DFT results

Formula; Space group; Theory; Bulk modulus B [GPa]
GaBeSiN3; C222; DFT-r2SCAN; 225